Simulation summary

[DFT-PBEsol] K2AgSb (space group Cmcm), -2.25% uniaxial strain along [100] (remark: without LO-TO splitting): highest zone-center phonon frequency = 197 cm-1
[DFT-PBEsol] Ta3V2CN4 (space group P3m1): lowest optical phonon at the zone centre (negative if imaginary) = 84.34 cm⁻¹, resistivity from phonons at 300 K (in the basal plane) = 18.38 μΩ cm, electron-phonon coupling constant λ = 0.231, electrons' mean free path at 300 K = 7.265 nm
[MACE-MPA-0 (machine-learned potential)] ordered Mg0.5Zn0.5S0.25Se0.75 (space group R3m), lattice fixed to that of Cd2Zn2SSe3: lowest optical phonon at the zone centre (negative if imaginary) = 43.72 cm⁻¹
[DFT-PBEsol] Sr2Bi3 (space group C2/m): lattice constant a = 9.130 Å, lattice constant b = 9.522 Å, lattice constant c = 4.560 Å, density = 7.744 g/cm³, mean distance to the nearest neighbour = 3.335 Å, mean distance from Sr to its 8 nearest neighbours = 3.508 Å